V3Mo2Ru (Cmmm), (010) surface, 12.8 Å film
functional: SG4
remark: doubtful: it includes the strain energy of another functional's geometry
E<sub>surf</sub>: 3.1 J/m²

Hf<sub>2</sub>Sn<sub>2</sub>S<sub>5</sub>Te<sub>3</sub> (Cm, monoclinic), neutral native tin interstitial, 36-atom cell, from the pure elements
functional: MACE-MPA-0 (machine-learned potential)
ΔE<sub>f</sub>: -0.3 eV

Zr2Ti2TeSe4S3 (Pm)
functional: DFT (LDA)
remark: doubtful: it includes the strain energy of another functional's geometry
excess enthalpy over a mechanical mixture of P2/m ZrTiSe<sub>2</sub>S<sub>2</sub> and P2/m ZrTiTe<sub>2</sub>Se<sub>2</sub>: 0.982 meV per atom

Hf<sub>4</sub>Sb<sub>2</sub>AsP, (11-20) film, about 8 Å thick, with Bi for the outermost P
functional: DFT-HSE06
workfunction: 4.1 eV